First-principles data

r²SCAN+rVV10 predicts that mercuric iodate (P3) has a calculated band gap of 3.16 eV.

r2SCAN meta-GGA gives YZrAl6 (P4/mmm) a calculated band gap of 0.00 eV.

HSE06 hybrid DFT gives Sr5Al2Sb6 (Pbam) a calculated band gap of 0.59 eV.

r²SCAN+U predicts that Cu2ZnNiO4 (C2/m) has a calculated band gap of 1.08 eV.

r²SCAN0 gives yttrium tungstate (C2/c) a calculated band gap of 7.15 eV.

DD-r²SCANH with spin-orbit coupling predicts that SrWSiN4 (P1) has a calculated band gap of 4.55 eV.

HSE06 hybrid DFT gives AgAlGe2P4 (I-42m) a calculated band gap of 0.70 eV.

HSE06 hybrid DFT predicts that BiCd2BF4 (I-42d) has a calculated band gap of 1.60 eV.